DFT results

| Formula | Space group | Theory | Overall proportion of CBM spin polarization along one axis from HSE06 [%] | Valley splitting Δv of the valence band edge at the HSE06 level [meV] | Difference between the minimum direct gap and the fundamental gap (HSE06+SOC) [eV] |
|---|---|---|---|---|---|
| HgGa2Se4 | I-42m | HSE06 with spin-orbit coupling | 50 | 0.000 | 0.00 |